Compound & System & Method & Remark & Result \\
\hline
GeSe in non-crystalline form & reaction Ge-Ge + HF → Ge-F + H-Ge of one molecule with one Ge-Ge bond, at one 2.62 Å bond picked for a low transition state, with the attacked Ge bonded to 2 Se and 2 Ge, and the leaving Ge to 1 Se and 2 Ge at angles of 81° and 101° to the bond, in the product & r²SCAN+rVV10 & a learned potential made the glass; other bonds change too & Bader charge on Ge at the site of attack 0.76 e; Bader charge on the leaving Ge atom 0.60 e; net Bader charge on the reacting molecule's F -0.79 e; partial charge (Bader) on the transferred H -0.23 e \\
GeO2 in non-crystalline form & reaction Ge-O + HCl → Ge-Cl + H-O of one molecule with one Ge-O bond, transition structure for scission of a representative 1.75 Å bond in a 126° Ge–O–Ge bridge, target Ge bound to 4 O, departing O to 2 Ge & r²SCAN+rVV10 & a learned potential made the glass; the highest of 2 saddles & Bader charge on Ge at the site of attack 2.46 e; Bader charge on the leaving O atom -1.23 e; net Bader charge on the reacting molecule's Cl -0.58 e; partial charge (Bader) on the transferred H 0.59 e \\